Within optB88-vdW//rev-vdW-DF2, cubic Laves phase Zn2Hf (remark: only collinear orders in a small cell were searched) is found to have a net magnetic moment per formula unit of 0.68 μB and a largest atomic moment of 0.56 μB. A Zn atom (bonded to 5 O at 1.90 to 2.46 Å) in amorphous InGaZnO_x (In/Ga/Zn molar ratio 4/2/3) (quenched, defect-free, sample ID 5) was studied in LAK on r2SCAN geometries (remark: such values missed their lab check; a learned potential made the glass), where its quadrupole coupling C_Q of ⁶⁷Zn equals -25.3 MHz. P at the fcc Ir Σ5 (210)[001] symmetric tilt GB (areal solute density 1/0.83 nm⁻²) was studied in RPBE (remark: only its sign in r2SCAN was checked against measurements; the fracture surfaces are metastable), where its Rice-Wang change in the work of separation per solute atom (negative if embrittling) (solute at its most stable site on either fracture surface) equals -1.84 eV. H on C's site in 3C-SiC in F-43m (charge +3, no free-carrier scattering, 1e20 defects/cm³) was studied in HSE06 (partly with r2SCAN force constants) + T-matrix and Boltzmann transport (remark: the same calculation in r2SCAN missed its lab check on dopants that give free carriers; the defect's scattering is probably a little low; from a small supercell, whose images affect the defect strongly; rough, as an atom is too loosely held to be harmonic), where its lattice thermal conductivity at 300 K (with only the defect's force-constant change) equals 199 W/(m K). MgZn2-type Ru2Sc (r²SCAN geometry) was studied in r2SCAN + SOC, where its mean Fermi velocity equals 3.23 ×10⁵ m/s. Within HSE06//r2SCAN+rVV10, the reaction O(surface) + Cl2(g) → 2 Cl(surface) + 1/2 O2(g) on initially clean monoclinic HfO2(-111) with 6.9 × 10¹⁴ O atoms per cm² replaced, each by 2 Cl atoms (1.31 nm² surface cell) (remark: not checked against measurements; a rebuilt layer, which a real surface needn't reach) is found to have a mean reaction energy (from zero up to this coverage) of 0.06 eV. Within transition-state theory on ωB97M-V//r2SCAN+rVV10, the reaction Cl* + AsH3 → AsH2* + HCl on Cl-covered Si0.5Ge0.5(100)-(2×1) in which both atoms of every dimer carry one Cl each (A = 1.22 nm², P = 10 Pa) (remark: r2SCAN+rVV10 missed its lab check on sticking probabilities; one random arrangement of the alloy) is found to have a log10 of the net rate per site in s⁻¹, ignoring competing reactions (150 °C) of -10.7, a log10 of the net rate per site in s⁻¹, ignoring competing reactions (250 °C) of -8.4, a log10 of the net rate per site in s⁻¹, ignoring competing reactions (350 °C) of -6.8 and a log10 of the net rate per site in s⁻¹, ignoring competing reactions (450 °C) of -5.7. An O atom (bonded to 3 In and 1 Zn; 3.06 Å from the defect) at an O vacancy (charge +2; the missing O was bonded to 2 In and 2 Ga; nearest metals In at 2.2 Å, In at 2.5 Å, Ga at 2.5 Å, Ga at 2.6 Å and In at 3.0 Å) in amorphous InGaZnO_x (In/Ga/Zn molar ratio 2/1/1) was studied in DFT (r2SCAN) (remark: not checked against measurements; a learned potential made the glass; includes a lasting rearrangement of the glass; without the cell's charged background, about 0.2 eV higher per unit of positive charge; with the core hole its sign may differ), where its initial-state O 1s binding-energy shift (relative to its element's mean in the defect-free film) equals 0.15 eV and its initial-state O 1s binding-energy shift (relative to the same atom without the defect) equals 0.10 eV. The reaction [CH2O3S]H* + RuO4 → [CH2O3S]ORuO2(OH)* at a full inhibitor layer of methanesulfonic acid (bound by MeSO3H + OH* → CH3SO3* + H2O; 3.4 per nm²), less one molecule per cell, on amorphous SiO2 surface with an OH density of 4.1 nm⁻² (A = 1.45 nm², P = 10 Pa) was studied in transition-state theory on HSE06-D3(BJ)//r2SCAN+rVV10 (remark: not checked against measurements; an unconfirmed saddle; one patch of a glass that a learned potential made; the slab has a lower form; with estimated vibrations), where its Arrhenius activation energy of the reaction from the adsorbed state (250 °C) equals 1.37 eV, its log10 of the rate constant of the reaction from the adsorbed state in s⁻¹ (250 °C) equals -1.7, its log10 of the reverse rate constant in s⁻¹ (250 °C) equals -9.8 and its log10 of the reaction probability per collision (250 °C) equals -12.1. Migration of the Si interstitial in hexagonal Ti in P63/mmc, hexagonal was studied in RPBE on r2SCAN geometries (remark: not checked against measurements; activation energies built on it missed their lab check), where its migration barrier (in all three dimensions) equals 0.28 eV. Within r2SCAN-D4//ωB97X-D3(BJ), gaseous FeH(CO)3⁻ (triplet, anion of: tricarbonylhydridoiron) (remark: the singlet is spin-contaminated, so the true gap may differ much; a ground state's spin is unsure) is found to have an electronic energy of the singlet relative to the triplet of 0.09 eV. Within DFT (PBEsol), the band of the bend of SiH bonded to three Si (2 modes per cell) at the reacting site after the step SiHCl3(g) → SiCl3* + H* (at the two atoms of one dimer (bare Si and bare Si)) on clean Si(001)-2×1 (2.4 nm² cell) (remark: not checked against measurements; the product may have lower forms) is found to have an infrared intensity (per cell, field normal to the surface) of 9.3 km/mol. Hacac* on Ru(10-15) (Hacac: acetylacetone (enol)) was studied in rev-vdW-DF2 (remark: this method missed its lab check on binding energies), where its harmonic free energy of adsorption at 10 Pa (200 °C) equals -0.97 eV, its harmonic free energy of adsorption at 10 Pa (300 °C) equals -0.68 eV and its harmonic free energy of adsorption at 10 Pa (400 °C) equals -0.39 eV. Within DFT (PBEsol), Mg segregant at the O-terminated Cu(111)/SiO2(0001) coincidence interface (SiO2 as α-quartz) (Γ = 1/0.66 atoms/nm², 4:1 interface supercell, twisted by 0°, SiO2 lattice strained 2.8% and 2.8%) (remark: the same calculation in r2SCAN missed its lab check; an idealized interface, with no sites tried inside the SiO2; the conductor would break within itself first; the bare oxygen-rich face may have a lower form) is found to have a Rice-Wang change in the work of separation per solute atom (negative if embrittling) (solute on the Cu fracture surface) of 1.98 eV. Within hybrid DFT (HSE06), interstitial H complexed with antisite Zn on the Ga sublattice in monoclinic ZnGaInO4 in P2/m, monoclinic (Ga and Zn ordered in rows, charge +1, spin 1/2, about C1 symmetry, nucleus: Zn with 5 O at 1.93 to 2.17 Å, part of the defect, 2.06 Å from the atom with the most spin) (remark: the isotropic part lacks core polarization) is found to have a principal ⁶⁷Zn hyperfine value (smallest in size) of -12.1 MHz, a principal ⁶⁷Zn hyperfine value (middle in size) of -13.0 MHz and a principal ⁶⁷Zn hyperfine value (largest in size) of -14.6 MHz. the gas-phase dissociative ionization e⁻ + ZnMe(CF3) → Zn(CF3)⁺ + CH3 + 2 e⁻ was studied in CCSD(T)//ωB97X-D3(BJ) (remark: not checked against measurements), where its thermochemical threshold energy at 0 K equals 11.48 eV. a-In-Ga-Zn-O (In:Ga:Zn = 10:1:1) containing an H_i defect (EF = E_CBM, μ = ½E(H2)) was studied in DFT (r2SCAN) (remark: a learned potential made the glass; not checked against measurements; some of its traps are shallow in r2SCAN, and may ionise in a larger cell), where its standard deviation over sites of the formation energy (charge -1) equals 0.47 eV. Within DFT (LDA), polar orthorhombic (Pca21) HfO2 with Al on 6.25% of the cation sites, Sc on 6.25% of the cation sites and compensating vacancies on 3.12% of the O sites (stress-free, one quasi-random Hf28Al2Sc2O62 cell, single domain, axis 1 the long one and 3 along the polarization as counted from fluorite) (remark: not checked against measurements; the polar phase is strongly distorted) is found to have a piezoelectric constant e31 of 0.34 C/m², a piezoelectric constant e32 of -1.11 C/m², a piezoelectric constant e15 of 0.07 C/m² and a piezoelectric constant e24 of 1.23 C/m². Within rev-vdW-DF2//r2SCAN+rVV10, the reaction O-H* + HfCp2Cl2 → O-Hf(C5H5)2Cl* + HCl (HfCp2Cl2 = dichlorobis(cyclopentadienyl)hafnium) on amorphous TiO2 surface with an OH density of 4.1 nm⁻² (1.46 nm² supercell) (remark: r2SCAN+rVV10 missed its lab check on barriers; a lower path may exist; one patch of a glass that a learned potential made; the saddle covers only part of the step) is found to have an activation barrier (from the adsorbed state) of 0.63 eV and a transition-state energy (relative to the separated reactants) of -0.55 eV. the gas-phase reaction Si(CH3)3(N(CH3)2) → Si(CH3)3(N(CH2)(CH3)) + H was studied in a collision-limit estimate on r2SCAN-D4//PBE0-D3(BJ) with Lindemann falloff (remark: not checked against measurements), where its log10 of an upper bound on the rate constant in s⁻¹ (300 °C, in 100 Pa of N2) equals -15.3. C on O's site next to a vacancy of O in α-Al2O3 in R-3c (charge -1, spin 1/2, about C1 symmetry, nucleus: O with 4 Al at 1.86 to 1.97 Å, 1.97 Å from the atom with the most spin) was studied in hybrid DFT (HSE06), where its net p spin on the atom (in its PAW sphere) equals 0.019 electrons. One impact of a neutral 15 eV He atom on clean (100)-oriented tungsten surface (incident along the normal, on a line that passes 1.21 Å from W at the top and 1.58 Å from W at the top, slab at 0 K, at the moment of the greatest force on the projectile) was studied in DFT (r2SCAN) (remark: not checked against measurements; one trajectory, not a mean), where its potential energy (relative to the slab at rest and the projectile far away) equals 12.71 eV. Within DFT (PBEsol), aluminum on titanium's site in a stack of monoclinic HfO2(010) sandwiched between TiN(001) electrodes with 3.7 more oxygen atoms per nm² (at interface 1, in the electrode monolayer next to the oxide, with 5 N–defect and 1 O–defect bonds, 9.4×10¹³ cm⁻²) (remark: one site in one model) is found to have a Bader charge of the Al atom of 2.48 e. The reaction Cl(g) → Cl(surface) on Mo(100) slab, initially bare, with Cl surface coverage of 15.2 atoms per square nanometre (0.79 nm² surface cell) was studied in rev-vdW-DF2//r2SCAN+rVV10 (remark: r2SCAN+rVV10 missed its lab check; a rebuilt layer, which a real surface needn't reach; r2SCAN+rVV10's magnetism here may be an artefact), where its mean reaction energy (from zero up to this coverage) equals -3.57 eV.